Calculated properties

With r²SCAN, we obtain for MnCo3Ge2 [P-3m1] a root-mean-square Fermi velocity of 5.53 10⁵ m/s, a plasma frequency along a of 4.74 eV, a plasma frequency along b of 4.74 eV and a plasma frequency along c of 3.98 eV.

With r²SCAN, we obtain for Zr2W3Si4 [Pnma] a root-mean-square Fermi velocity of 2.99 10⁵ m/s, a plasma frequency along a of 3.24 eV, a plasma frequency along b of 1.91 eV and a plasma frequency along c of 2.60 eV.

Calculations on Ni3Cu2Al [P-3m1] with r²SCAN yield a root-mean-square Fermi velocity of 3.16 10⁵ m/s, a plasma frequency along a of 3.59 eV, a plasma frequency along b of 3.59 eV and a plasma frequency along c of 4.05 eV.

With r²SCAN, we obtain for LaMgAl4 [P6/mmm] a root-mean-square Fermi velocity of 6.44 10⁵ m/s, a plasma frequency along a of 5.10 eV, a plasma frequency along b of 5.10 eV and a plasma frequency along c of 2.34 eV.

With r²SCAN, we obtain for Ni5Al3 [Cmmm] a root-mean-square Fermi velocity of 3.92 10⁵ m/s, a plasma frequency along a of 4.52 eV, a plasma frequency along b of 3.38 eV and a plasma frequency along c of 4.25 eV.

With r²SCAN, we obtain for Hf3Cu4Ge2 [P-62m] a root-mean-square Fermi velocity of 3.19 10⁵ m/s, a plasma frequency along a of 2.44 eV, a plasma frequency along b of 2.44 eV and a plasma frequency along c of 2.43 eV.

Calculations on BaAg3Al2 [Cmcm] with r²SCAN yield a root-mean-square Fermi velocity of 4.71 10⁵ m/s, a plasma frequency along a of 2.95 eV, a plasma frequency along b of 3.19 eV and a plasma frequency along c of 3.97 eV.

With r²SCAN, we obtain for CaSc2Ti2Rh5 [P4/mmm] a root-mean-square Fermi velocity of 4.24 10⁵ m/s, a plasma frequency along a of 3.16 eV, a plasma frequency along b of 3.16 eV and a plasma frequency along c of 4.43 eV.

Calculations on B2 ScCu with r²SCAN yield a root-mean-square Fermi velocity of 5.73 10⁵ m/s, a plasma frequency along a of 5.60 eV, a plasma frequency along b of 5.60 eV and a plasma frequency along c of 5.60 eV.

With r²SCAN, we obtain for Er3NiAl3Ge2 [P-62m] a root-mean-square Fermi velocity of 4.35 10⁵ m/s.

With r²SCAN, we obtain for LaZn2Al2 [I4/mmm] a root-mean-square Fermi velocity of 7.57 10⁵ m/s, a plasma frequency along a of 5.17 eV, a plasma frequency along b of 5.17 eV and a plasma frequency along c of 3.78 eV.

With r²SCAN, we obtain for YSc3Ni4 [R-3m] a root-mean-square Fermi velocity of 4.52 10⁵ m/s, a plasma frequency along a of 4.76 eV, a plasma frequency along b of 4.76 eV and a plasma frequency along c of 4.42 eV.

With r²SCAN, we obtain for LuIr7 [Fm-3m] a root-mean-square Fermi velocity of 6.51 10⁵ m/s, a plasma frequency along a of 7.31 eV, a plasma frequency along b of 7.31 eV and a plasma frequency along c of 7.31 eV.

Calculations on Rh7Sn [Fm-3m] with r²SCAN yield a root-mean-square Fermi velocity of 5.04 10⁵ m/s, a plasma frequency along a of 6.71 eV, a plasma frequency along b of 6.71 eV and a plasma frequency along c of 6.71 eV.

Calculations on Ni7Ge [Fm-3m] with r²SCAN yield a root-mean-square Fermi velocity of 2.67 10⁵ m/s, a plasma frequency along a of 3.91 eV, a plasma frequency along b of 3.91 eV and a plasma frequency along c of 3.91 eV.

Calculations on La2Ni15In11 [Cm] with r²SCAN yield a root-mean-square Fermi velocity of 2.20 10⁵ m/s, a plasma frequency along a of 2.25 eV, a plasma frequency along b of 2.41 eV and a plasma frequency along c of 2.05 eV.